Formula & Symmetry & Theory & Result \\
\hline
Hf$_4$Se & I$\bar{4}$2d & r2SCAN & worst-axis resistivity scaling figure of merit ρ$_0$ × λ 84.3 ×10⁻¹⁶ Ω m² \\
Al$_2$Ga$_5$Mg$_4$ & P2/m & r2SCAN & worst-axis resistivity scaling figure of merit ρ$_0$ × λ 10.8 ×10⁻¹⁶ Ω m² \\
Ti4GeSi3 & P21/m & r2SCAN & worst-axis resistivity scaling figure of merit ρ$_0$ × λ 37.8 ×10⁻¹⁶ Ω m² \\
In$_5$Ni$_2$Sc$_4$ & P2/m & r2SCAN & worst-axis resistivity scaling figure of merit ρ$_0$ × λ 28.3 ×10⁻¹⁶ Ω m² \\
AlCo$_4$Fe$_3$ & P4/mmm & r2SCAN & worst-axis resistivity scaling figure of merit ρ$_0$ × λ 14.6 ×10⁻¹⁶ Ω m²; spin polarisation of the current 97 % \\
Ag$_4$Ca$_5$Ge & P4/mmm & r2SCAN & worst-axis resistivity scaling figure of merit ρ$_0$ × λ 28.2 ×10⁻¹⁶ Ω m² \\
AuBa$_5$Zn$_4$ & P4/mmm & r2SCAN & worst-axis resistivity scaling figure of merit ρ$_0$ × λ 20.9 ×10⁻¹⁶ Ω m² \\
Ag$_3$AlSc$_4$ & P4/mmm & r2SCAN & worst-axis resistivity scaling figure of merit ρ$_0$ × λ 23.9 ×10⁻¹⁶ Ω m² \\